Cd5S4Te (space group I-4m2) / r²SCAN+rVV10 / volume 26.8 Å^3/atom
Fe4Ge2Lu (space group Pnnm), spin polarization neglected / r2SCAN / volume 13.3 Å^3/atom
Nb3Ru5B2 (space group P4/mbm) / r2SCAN / volume 13.3 Å^3/atom
tungsten aluminum boride MAB phase / r2SCAN / volume 11.6 Å^3/atom